Crystal, System, Theory, Remark, Lower limit of log10 of the uptake rate on TiN(100) over that on Si3N4 (150 °C), Lower limit of log10 of the uptake rate on TiN(100) over that on Si3N4 (250 °C), Lower limit of log10 of the uptake rate on TiN(100) over that on Si3N4 (350 °C), Upper limit of log10 of the uptake rate on TiN(100) over that on Si3N4 (150 °C), Upper limit of log10 of the uptake rate on TiN(100) over that on Si3N4 (250 °C), Upper limit of log10 of the uptake rate on TiN(100) over that on Si3N4 (350 °C)
"clean TiN(100) vs. amorphous Si3N4 (4.3 NH2/nm², 4.3 NH/nm²)", "initial uptake of bis(ethylcyclopentadienyl)ruthenium after the inhibitor hexamethyldisilazane (100 Pa; a full layer wherever it stays), precursor at 10 Pa", transition-state theory on rev-vdW-DF2//r²SCAN+rVV10 (no better than guessing on published processes), "this method missed its lab check on sticking probabilities; first steps on ideal surfaces, not a film's selectivity; one patch of a glass that a learned potential made; the limits are for a further step that takes 1 s or no time; the slab has a lower form; this approach missed its lab check on selectivity; uptake on Si3N4 is rough; uptake on TiN(100) is rough", 14.8, 12.1, 10.2, 18.7, 15.2, 12.9